First-principles data

Calculations on a substitutional osmium impurity at the titanium site in rutile (TiO2) (charge -1, spin 1/2, about C2h symmetry, nucleus: Os with 6 O at 2.00 to 2.06 Å, part of the defect and with the most spin) with hybrid DFT (HSE06) (remark: transition-metal guests' couplings missed their lab check; much of the isotropic part may be the PAW potential's error; the PAW potential made test molecules' isotropic parts too large; the orbital term is left out, and may be large; the isotropic part lacks core polarization; in a test radical the isotropic part was over 25% off the all-electron value) yield a principal ¹⁸⁹Os hyperfine value (smallest in size) of -251 MHz, a principal ¹⁸⁹Os hyperfine value (middle in size) of -254 MHz and a principal ¹⁸⁹Os hyperfine value (largest in size) of -486 MHz.